Simulation summary

the pyrite-type PtP<sub>2</sub> (001) surface (8.5 Å thick film) was studied in PBEsol, where its work function equals 5.28 eV.
Within r2SCAN, the (110) surface of TiTaC in Imma (8.7 Å film) is found to have a work function of 4.06 eV.
A sheet of VPt3Se8 in P-3m1 (2 layers) was studied in PBE+D3(BJ), where its work function equals 5.20 eV.
A (11-20) film of AuPdSn2 (about 8 Å thick, with Pb for the outermost Sn) was studied in PBE, where its work function equals 4.08 eV.
Within PBEsol, the (0001) face of gray antimony (Sb) (14.7 Å thick film) is found to have a work function of 4.26 eV. Measurements on Sb (R-3m) find a work function of 4.56 eV (mean of literature values, surface cleanliness less certain).
the NiCaGeH (100) surface in P4/nmm (7.9 Å thick film) was studied in PBE, where its work function equals 3.22 eV.
Within WC, a neutral Ge-on-Te antisite in a sheet of Ge4S2SeTe (32-atom cell) is found to have a work function of 4.46 eV.
Within PBE+D3, the AlAg<sub>2</sub>Mg (110) surface in Fm-3m (4.6 Å thick film) is found to have a work function of 4.10 eV.
Within PBE, the CoTaSb (110) surface in F-43m (10.5 Å thick film) is found to have a work function of 4.36 eV.
The (001) surface of WGeSi in Cmcm (11.5 Å film) was studied in PBEsol, where its work function equals 4.43 eV.
Within r2SCAN+D3(BJ), a (0001)-cut slab of SnCu<sub>3</sub> (≈9 Å thick, Sn → Au substitution at the outermost Sn sites) is found to have a work function of 4.76 eV.
Within RPBE, a (10-10)-cut slab of Nb<sub>2</sub>C (≈8 Å thick, Nb → Ta substitution at the outermost Nb sites) is found to have a work function of 3.54 eV.